DFT results

[DFT-r2SCAN] hexagonal tantalum diboride: theoretical density = 12.30 g cm⁻³, signed distance to the hull of all other phases (positive above) = 65 meV/atom, cohesive energy = 7.46 eV/atom, DOS at the Fermi level = 0.31 per eV per atom [observed: density 12.58 g/cm³, cohesive energy 502.9 kcal/mol (derived from the formation enthalpy)]
[DFT-r2SCAN] MgO4Zn3 (No. 160): theoretical density = 4.99 g cm⁻³, signed distance to the hull of all other phases (positive above) = 40 meV/atom, cohesive energy = 4.10 eV/atom
[r2SCAN+rVV10] GaGeSe (No. 166): theoretical density = 5.09 g cm⁻³, signed distance to the hull of all other phases (positive above) = 8 meV/atom, cohesive energy = 3.71 eV/atom
[r2SCAN+rVV10] Ag2Cu2TiS4 (I-42m): theoretical density = 4.76 g cm⁻³, signed distance to the hull of all other phases (positive above) = 66 meV/atom, cohesive energy = 4.13 eV/atom
[DFT-PBEsol] kravtsovite (Ag2PdS): theoretical density = 8.91 g cm⁻³, signed distance to the hull of all other phases (positive above) = 66 meV/atom, DOS at the Fermi level = 0.14 per eV per atom
[DFT-r2SCAN] B1 hafnium nitride: theoretical density = 13.80 g cm⁻³, signed distance to the hull of all other phases (positive above) = 39 meV/atom, cohesive energy = 7.45 eV/atom, DOS at the Fermi level = 0.30 per eV per atom [observed: density 13.84 g/cm³ (fcc, theoretical density), cohesive energy 371 kcal/mol]
[DFT-r2SCAN] CuPd7 (No. 225): theoretical density = 11.51 g cm⁻³, signed distance to the hull of all other phases (positive above) = 0 meV/atom, cohesive energy = 4.10 eV/atom, DOS at the Fermi level = 1.19 per eV per atom
[DFT-r2SCAN] WNiB2 (Amm2): theoretical density = 11.81 g cm⁻³, signed distance to the hull of all other phases (positive above) = 128 meV/atom, cohesive energy = 6.49 eV/atom, DOS at the Fermi level = 0.42 per eV per atom
[DFT-r2SCAN] Mg3In2S6 (C2/m): theoretical density = 3.70 g cm⁻³, signed distance to the hull of all other phases (positive above) = 68 meV/atom, cohesive energy = 3.72 eV/atom
[DFT-r2SCAN] GeSr2Zn3 (No. 25): theoretical density = 4.91 g cm⁻³, signed distance to the hull of all other phases (positive above) = 34 meV/atom, cohesive energy = 2.39 eV/atom, DOS at the Fermi level = 0.48 per eV per atom
[r2SCAN+rVV10] rock-salt ScS (Fm-3m): theoretical density = 3.65 g cm⁻³, cohesive energy = 5.80 eV/atom, DOS at the Fermi level = 0.503 per eV per atom [observed: density 3.59 g/cm³ (pycnometry)]
[r2SCAN+rVV10] Mg3O4Zn (No. 31): theoretical density = 3.58 g cm⁻³, signed distance to the hull of all other phases (positive above) = 98 meV/atom, cohesive energy = 4.90 eV/atom
[DFT-r2SCAN] antifluorite dimagnesium carbide: theoretical density = 2.53 g cm⁻³, signed distance to the hull of all other phases (positive above) = 161 meV/atom, cohesive energy = 3.52 eV/atom [observed: density 2.503 g/cm³ (cubic)]
[DFT-r2SCAN] GeN2Ti3 (No. 194): theoretical density = 5.83 g cm⁻³, signed distance to the hull of all other phases (positive above) = 22 meV/atom, cohesive energy = 6.08 eV/atom, DOS at the Fermi level = 0.42 per eV per atom
[DFT-r2SCAN] Al4La4O15SrTi (No. 51): theoretical density = 6.23 g cm⁻³, signed distance to the hull of all other phases (positive above) = 7 meV/atom, cohesive energy = 6.74 eV/atom
[DFT-r2SCAN] CHf6N2 (No. 162): theoretical density = 13.00 g cm⁻³, DOS at the Fermi level = 0.70 per eV per atom
[DFT-r2SCAN] Ca2Cu2Pd (No. 71): theoretical density = 5.20 g cm⁻³, signed distance to the hull of all other phases (positive above) = 34 meV/atom, cohesive energy = 3.55 eV/atom, DOS at the Fermi level = 0.43 per eV per atom
[r2SCAN+rVV10] AlCuMg2Se4 (No. 82): theoretical density = 4.00 g cm⁻³, signed distance to the hull of all other phases (positive above) = 26 meV/atom, cohesive energy = 3.87 eV/atom
[DFT-r2SCAN] PbAu3O6 (R-3): theoretical density = 10.64 g cm⁻³, signed distance to the hull of all other phases (positive above) = 139 meV/atom, cohesive energy = 3.33 eV/atom
[r2SCAN+U] AlNi3O6 (No. 146): theoretical density = 5.51 g cm⁻³, signed distance to the hull of all other phases (positive above) = 74 meV/atom, DOS at the Fermi level = 0.36 per eV per atom
[r2SCAN+rVV10] Bi2Ni2Pr (No. 129): theoretical density = 10.47 g cm⁻³, DOS at the Fermi level = 0.42 per eV per atom
[DFT-r2SCAN] Th2Cu2Sn (P4/mbm): theoretical density = 10.35 g cm⁻³, signed distance to the hull of all other phases (positive above) = 17 meV/atom, cohesive energy = 4.95 eV/atom, DOS at the Fermi level = 0.74 per eV per atom
[DFT-r2SCAN] γ-calcium sulfate (No. 180): theoretical density = 2.55 g cm⁻³, signed distance to the hull of all other phases (positive above) = 13 meV/atom, cohesive energy = 5.11 eV/atom [observed: density 2.6 g/cm³ (β-anhydrite III); CaSO4 (Cmcm): cohesive energy 2887.8 kJ/mol (298 K, standard enthalpy of atomisation)]
[DFT-r2SCAN] chalcopyrite lithium gallium telluride (No. 122): theoretical density = 4.59 g cm⁻³, signed distance to the hull of all other phases (positive above) = -30 meV/atom, cohesive energy = 2.98 eV/atom